Calculated properties

* Co1 O12 Te4 Zn3 (P-1): GGA-PBEsol speed of sound (longitudinal, polycrystalline) 5.096 km s⁻¹, speed of sound (shear waves, polycrystal) 2.735 km s⁻¹, Debye characteristic temperature from elastic data 399.5 K
* In3Ga3As4Sb2 (Pm), neutral In-on-Ga antisite (site 2 of 3), 24-atom cell, from the pure elements: GGA-PBEsol ΔE_f 0.16 eV
* purple gold (AuAl2), Sn(Au) defect, 1 out of 16: HSE (remark: doubtful) energy of substitution 1.48 eV
* Ni4 Ru1 Si10 (R-3m), Ge(Si) defect (site 4 of 5), 3.33% Ge substitution: rev-vdW-DF2 N(E) within ~0.4 eV of E_F 0.273 states/eV per atom
* rock-salt InSe (Fm-3m), Sc(In) defect, 3.7% Sc substitution: GGA-PBEsol (remark: doubtful: the k-mesh, or the interpolation on it, may be too coarse) N(E) within ~0.4 eV of E_F 0.392 states/eV per atom
* Nb3 Si2 (P4/mbm), Mn(Si) defect, 1 out of 12: HSE N(E) within ~0.4 eV of E_F 0.422 states/eV per atom, electron spin polarization in an energy window around E_F -11.74 %, net spin magnetic moment per cell 3.294 Bohr magnetons, max. atomic spin moment m_s 3.805 Bohr magnetons
* Ag2 Ba1 Se2 Si1 Te2 (C2), (100) surface plane, slab thickness = 7.3 Å: vdW-DF-cx ionization energy 5.28 eV
* CoAg2Al2 (R3m), (11-20) surface, 7.0 Å film: r²SCAN N(E) within ~0.2 eV of E_F 0.387 states/eV per atom, electron spin polarization in an energy window around E_F -17.73 %, max. atomic spin moment m_s 1.847 Bohr magnetons